crystal; symmetry; case; functional; remark; A_iso(¹⁷⁷Hf) [MHz]; axial part (A∥ − A_iso)/2 of the ¹⁷⁷Hf hyperfine tensor [MHz]
HfO2; Pca21; Zr on Hf's site, charge -1, spin 1/2, about C1 symmetry, nucleus: Hf with 7 O at 2.06 to 2.22 Å, 3.51 Å from the atom with the most spin; DD-PBE0 on HSE06 geometries; "hardly checked against measurements for such a metal; the electron may be partly the host's own; the isotropic part lacks core polarization"; 25.4; -0.75